Calculated properties

Formula  Symmetry  System  Theory  Remark  Result  expt.
amorphous mixed oxide of indium, gallium and zinc in the atomic proportions 10:1:1  -  O atom (bonded to 3 In at 2.09 to 2.21 Å) (the higher in coupling of 2 such), defect-free, quenched sample 5  LAK on r²SCAN geometries  such values missed their lab check; a learned potential made the glass  ¹⁷O quadrupole coupling constant (C_Q) 4.43 MHz  -
a shorted capacitor of wurtzite Al0.67Sc0.33N (0001) between Mo(110) electrodes  -  8 cation planes thick, ordered alloy with zigzag chains of the rarer cation, bcc Mo strained to fit the film, abrupt single-domain model, with Pt in place of the metal of the electrode's first plane at its top interface, polarized away from the top interface  PBEsol with a finer k-mesh on r²SCAN+rVV10 geometries  the same calculation in HSE06 missed its lab check; an electrode reconstructed  Φn (P pointing away from the interface) 1.54 eV; electron barrier height for polarization directed toward the interface 1.05 eV; hole injection barrier at the electrode from which the polarization points away 1.13 eV; φBp at the interface where P points from the film into the electrode 1.62 eV  -
amorphous In-Ga-Zn oxide (In:Ga:Zn = 2:3:1)  -  O atom (bonded to 2 In and 2 Ga; 3.38 Å from the defect) at an O vacancy holding one H (charge -1; as H on metal; the missing O was bonded to 1 In, 1 Ga and 2 Zn; nearest metals Zn at 1.8 Å, Zn at 1.9 Å, Ga at 2.1 Å, In at 2.4 Å and In at 3.4 Å)  LAK on r²SCAN geometries  such values missed their lab check; a learned potential made the glass; metals trap two of the electrons, and in HSE06 such forms are almost never as stable as charge +1; the sign means little, as η is near 1  ¹⁷O quadrupole coupling constant (C_Q) 2.12 MHz  -
diamond-cubic Ge  Fd-3m  Ni on Ge's site, in its lowest form at each charge  DD-r²SCAN  the spin is unsure  charge-state transition level (0/−) referenced to the VBM 0.22 eV; pressure coefficient of ε(0/-1) − EV -2 meV/GPa; rate of change with pressure of EC − ET for the (0/-1) level 50 meV/GPa  Ge (Fd-3m): defect level above the valence band 0.44 eV (for Ni, acceptor, upper of two levels)
monoclinic ZrO2  P21/c  Ti on Zr's site next to interstitial F, charge -2, spin 1/2, about C1 symmetry, nucleus: Zr with 7 O at 2.03 to 2.33 Å, 3.74 Å from the atom with the most spin  DD-PBE0 on HSE06 geometries  hardly checked against measurements for such a metal; the isotropic part is numerically unsure by about 3 MHz; the isotropic part lacks core polarization  isotropic component of the ⁹¹Zr hyperfine tensor -4.89 MHz  -
a single Ir adatom at a close-packed step of Ag(100)  -  -  transition-state theory on r²SCAN+rVV10  this method missed its lab check on barriers; the adatom is metastable, as it's lower once it enters or rearranges the surface  step-edge diffusion hop rate per path along the lower side of the step at 25 °C 94 s⁻¹; step-edge diffusion hop rate per path along the lower side of the step at 100 °C 12000 s⁻¹; step-edge diffusion hop rate per path along the lower side of the step at 250 °C 3.1e+06 s⁻¹; step-edge diffusion hop rate per path along the lower side of the step at 400 °C 6.7e+07 s⁻¹  -
pristine Pt(111)  -  ordered monolayer of the thiol C10H5F17S (R-SH → RS* + ½ H2, R = 1H,1H,2H,2H-perfluorodecyl), 3 molecules per nm², 1 per cell  BEEF-vdW on rev-vdW-DF2 geometries  this kind of calculation missed its lab check; such changes were mostly too negative  ΔΦ -0.15 eV  -
Al vacancy near the pseudomorphic Al0.5Ga0.5N/GaN(0001) interface  -  3.5 Å into the Al0.5Ga0.5N from interface 2, the N face, (000-1), of GaN against Al0.5Ga0.5N, at a site bonded to 4 N  r²SCAN  one site in one model; one charge is only metastable; the defect moves or rebonds away from this site; a broken-symmetry spin state; the same calculation in HSE06 missed its lab check  thermodynamic charge transition level ε(+2/+1) referenced to the GaN valence band maximum -0.36 eV  -
amorphous oxide of Ga and Zn in the atomic ratio 5:1  -  Ga atom (bonded to 4 O; 2.50 Å from the defect) at an O vacancy holding two H (charge +2; as one H on metal and a hydroxyl; the missing O was bonded to 2 Ga and 1 Zn; nearest metals Ga at 1.8 Å, Ga at 2.1 Å, Zn at 2.5 Å, Ga at 2.9 Å and Ga at 3.1 Å)  LAK on r²SCAN geometries  such values missed their lab check; a learned potential made the glass  nuclear quadrupole coupling constant C_Q of ⁷¹Ga -21.7 MHz  -
cubic niobium  Im-3m  Cl_i migration  RPBE + harmonic transition-state theory on rescaled r²SCAN geometries and vibrations  not checked against measurements  log10 of the diffusion coefficient in m²/s at 100 °C -19.8; log10 of the diffusion coefficient in m²/s at 400 °C -14.0; log10 of the diffusion coefficient in m²/s at 800 °C -11.3; activation energy for diffusion from the Arrhenius slope at 400 °C 0.96 eV; log10 of the diffusion pre-exponential factor D0 (m²/s) at 400 °C -6.8  -
pristine Ta(110)  -  O atom (bonded to C, and to 3 Ta of the surface) of intact adsorbed acetylacetone (enol), coverage 0.81 per nm²  r²SCAN ΔSCF on r²SCAN+rVV10 geometries  not checked against measurements  core-level O 1s binding-energy shift (relative to O bonded to C in gaseous Hacac, after adding the adsorbate-free surface's work function) -0.39 eV; initial-state part of the O 1s shift (relative to O bonded to C in gaseous Hacac, after adding the adsorbate-free surface's work function) 2.81 eV; final-state (screening) part of the O 1s shift (relative to O bonded to C in gaseous Hacac, after adding the adsorbate-free surface's work function) -3.20 eV  -
hexagonal titanium diboride  P6/mmm  AlB2-type structure, in tension along [2-1-10], other stresses relaxed  RPBE  -  true stress at 15% elongation 59.4 GPa; true stress at 17.5% elongation 63.8 GPa  -
layered hexagonal (held flat) AlN with C on 4.17% of the anion sites and O on 4.17% of the anion sites  -  stress-free, Al48C2N44O2 cell  r²SCAN+rVV10  -  effective coordination of Al atoms 4.7; mean bond length of aluminum atoms 1.946 Å; effective coordination of N atoms 4.7; mean bond length of nitrogen atoms 1.945 Å; effective coordination of O atoms 4.3; mean bond length of oxygen atoms 1.980 Å  -
short-circuited TiN(111)/Hf0.5Zr0.5O2(001)/TiN(111) capacitor with a polar Pca2_1 film and Ti-terminated electrodes  -  8 cation planes thick, ordered alloy, rock-salt TiN strained to fit the film, abrupt single-domain model, polarization counted from cubic fluorite, with 1/2 O removed and 1/2 F added for each outermost cation at its top interface, polarized toward the top interface, planes counted from the interface that the polarization points away from  r²SCAN+rVV10  not checked against measurements  cation–anion polar displacement along the film normal in cation plane 2 0.27 Å; cation–anion polar displacement along the film normal in cation plane 3 0.28 Å; cation–anion polar displacement along the film normal in cation plane 4 0.28 Å; cation–anion polar displacement along the film normal in cation plane 5 0.28 Å; cation–anion polar displacement along the film normal in cation plane 6 0.28 Å; cation–anion polar displacement along the film normal in cation plane 7 0.27 Å  -
the aqueous cleavage of the Mo-O bond of MoO2(OH)-OMoO2OH (a cluster model of MoO3) by HO2⁻ (keeping its O-O bond)  -  3 further explicit waters, etchant at 1 mol/L, a path on which the metal first binds the new group  LC-ωPBE-D3(BJ)/SMD//B3LYP-D4  this method missed its lab check; the metal has fewer neighbors than in many solids, so may react far more easily than its film; the metal may hold too few waters; ωB97M-V's barriers on metals are below measured ones; forms with a further bridge, which can be much lower, were left out  Δ‡G at 25 °C (greatest increase from the reactants or any preceding local minimum) 55.5 kJ mol⁻¹; log10 of the Eyring rate constant per bond (s⁻¹) at 25 °C and 1 M etchant 3.1  -
hydrogenated amorphous silicon carbide (SiC:H) with 42% H (modelled as Si40C44H60)  -  reaction Si-H + H2S → Si-SH + H2 of one molecule with one Si-H bond, at one 1.51 Å bond picked as typical, with the attacked Si bonded to 1 H and 3 C, and the leaving H to 1 Si  r²SCAN on r²SCAN+rVV10 geometries  barely checked against measurements; the glass is a bond-switching model; probably about 0.2 eV too low, to judge by coupled cluster on molecules  TS energy (relative to the isolated molecule and bare glass) 2.99 eV; ETS − E(lowest state of the molecule beside the bond) 2.52 eV  -